Calculated properties

tetragonal Pr2ZnSb4 [P-4m2] was studied in r2SCAN meta-GGA, where its resistivity ρ at 300 K equals 33.6 micro-ohm cm.
a monoclinic La3Ge2Cl(10-1) slab [C2/m] was studied in r2SCAN meta-GGA, where its surface energy σ equals 0.63 J/m2.